Calculated properties

crystal; symmetry; system; functional; remark; result; experiment
Y2Pt2In3; C2/m; (001) surface, 20.3 Å film; HISS; doubtful: it includes the strain energy of another functional's geometry; surface energy γ 1.22 J m-2; -
(101̄0) Ni₃In surface; P6₃/mmc, #194; 4.6 Å thin film; DFT-PBEsol; -; "density of states within about 0.2 eV of the Fermi energy 1.297 states/eV per atom; spin polarization P close to the Fermi level -55.48 %; largest on-site spin moment 0.425 Bohr magnetons"; -
(100) FePt₄Ni₃ surface; I4/mmm, #139; 3.8 Å thin film; DFT-PBEsol; -; surface energy γ 2.48 J m-2; -
akimotoite (MgSiO₃); R3̄, #148; Hf_{Mg} center, 1 out of 14; DFT-HSE06; -; "computed largest eigenvalue gap in the neighborhood of the Fermi level 6.489 eV; computed HOMO-LUMO gap 1.258 eV; total spin magnetic moment of the cell 2 Bohr magnetons"; undoped MgSiO3 (enstatite, Pbca): band gap 8.8 eV (300 K, normal-incidence specular reflectance)
NaSbS₂; -; thin film exposing the (001) face, ca. 11 Å thick, outermost sodium exchanged for silver; DFT-r2SCAN; -; VBM depth below vacuum 5.23 eV; -
WSnS₄; Pmmn, #59; free-standing 2D crystal, 4-layer slab; vdW-DF3-opt1; -; density of states within about 0.2 eV of the Fermi energy 0.332 states/eV per atom; -
La3Si2C2; I4/mmm; (100) surface, 3.8 Å film; DFT (LDA); doubtful: it includes the strain energy of another functional's geometry; surface energy γ 1.12 J m-2; -
Ga5AlN4P2; P3; neutral P vacancy (next to 4 Ga), 36-atom cell, from the pure elements; DFT (LDA); doubtful: it includes the strain energy of another functional's geometry; energy of formation 2.61 eV; -
Cu₂GaAlTe₄; I4̄2m, #121; Zn_{Cu} center, 1 out of 8; DFT-r2SCAN; doubtful; substitutional energy -0.01 eV; -
(101) Rh₅AgIn₄ surface; P4/mmm, #123; 9.4 Å thin film; r²SCAN+rVV10; -; vacuum work function 4.01 eV; -
(001) ordered Mg₀.₂₅Zn₀.₇₅O surface; C2/m, #12; 11.1 Å thin film; DFT-HSE06; -; "nearest-neighbor distance averaged over all atoms 1.908 Å; slab thickness d between the centres of the outermost atoms 8.791 Å; shortest interatomic distance 1.844 Å"; -
CaZnTeO5; C2/c; neutral Zn vacancy, 32-atom cell; DFT-r2SCAN; -; "mean radial displacement of the defect's first coordination shell (positive outward) -0.010 Å; maximum host-atom displacement 0.666 Å"; -
Ga₄GeSb₂Se; I4̄2m, #121; S_{Sb} center, 1 out of 10; MACE-MPA-0 (machine-learned potential); -; substitutional energy -0.71 eV; -
BeZnTe₂; -; thin film exposing the (010) face, approximately 8 Å in thickness, {11-20}-oriented in the parent hexagonal frame, selenium in place of the outermost tellurium; rev-vdW-DF2; -; electron affinity 3.38 eV; -
(112̄0) Co₃Zn surface; R3̄m, #166; 3.8 Å thin film; PBEsol+DMFT; -; "long-time d-shell moment in the paramagnet (maximum over sites) 1.297 Bohr magnetons; highest instantaneous on-site magnetic moment of the d electrons 1.766 Bohr magnetons; quasiparticle mass enhancement 1/Z 3.177"; -
In3Ga2Al3As8; P222; Sn substituting for In (site 2 of 3), 1 in 6; DFT (LDA); doubtful: it includes the strain energy of another functional's geometry; substitutional energy 0.97 eV; -
Sc2Ag3Ga2; Cmmm; (100) surface, 10.3 Å film; DFT-r2SCAN; -; "nearest-neighbor distance averaged over all atoms 2.715 Å; slab thickness d between the centres of the outermost atoms 8.722 Å; shortest interatomic distance 2.508 Å"; -
Hf₆MoAl; C2/m, #12; Hf_{Al}[0] center, 32-atom cell, μi = μi(pure element); mBEEF; doubtful: it includes the strain energy of another functional's geometry; energy of formation 2.22 eV; -
HfZrPtTe6; P3m1; -; r²SCAN+D3(BJ); -; density of states within about 0.4 eV of the Fermi energy 0.236 states/eV per atom; -
(001) Ni₄Al surface; Imma, #74; 11.9 Å thin film; DFT-r2SCAN; doubtful; surface energy γ 2.28 J m-2; -
Mg₄Co; C2/c, #15; -; DFT-HSE06; -; "density of states within about 0.4 eV of the Fermi energy 0.326 states/eV per atom; spin polarization P close to the Fermi level -12.34 %; largest on-site spin moment 1.738 Bohr magnetons"; -
Hf₂Sn₃Se₁₀; C2/m, #12; free-standing 2D crystal, 2-layer slab; optB88-vdW; -; density of states within about 0.2 eV of the Fermi energy 0.298 states/eV per atom; -
TiAlBrCl₅; P1, #1; -; DFT-r2SCAN; -; average distance between Cl and its 2 nearest neighbours 2.394 Å; -
MgAg₂SiSSe₃; Cm, #8; Cl_{Se} center (site 1 of 2), 1 out of 12; r²SCAN+D3(BJ)-ATM; -; "total spin magnetic moment of the cell 1 Bohr magnetons; largest on-site spin moment 0.258 Bohr magnetons"; -